DFT results

- Al₂IrRu₃Ti₂ in P4/mmm, molybdenum dopant on a ruthenium site (next to 4 Al and 4 Ti), 1-in-12 replacement: LDA N(E) within ~0.4 eV of EF 0.489 states/eV per atom